Computed values

SF6 adsorbed on bare InP(110), coverage 0.68 per nm², intact by r²SCAN+rVV10 (remark: at best metastable, as a reacted form is lower in r2SCAN+rVV10) -> smallest interatomic distance between non-bonded adsorbate F and surface In atoms 2.78 angstrom, largest change in S–F bond distance upon adsorption 0.026 angstrom
HF on pristine cubic (bixbyite) In₂O₃(111), adsorbed without dissociation, 0.56/nm² by r²SCAN+rVV10 (remark: at best metastable, as a reacted form is lower in r2SCAN+rVV10) -> smallest interatomic distance between non-bonded adsorbate F and surface In atoms 3.16 angstrom, largest change in F–H bond distance upon adsorption 0.004 angstrom